{"compound": "alpha-quartz SiO2", "space_group": "P3221", "system": "F on O's site next to Sn on Si's site, charge +1, atom: O with 1 Si at 1.63 Å and 1 Sn at 1.91 Å, 1.8 Å from the defect", "method": "r2SCAN", "ground-state q_Bader(O) [e]": -1.37, "change in O Bader charge relative to the perfect crystal [e]": 0.25}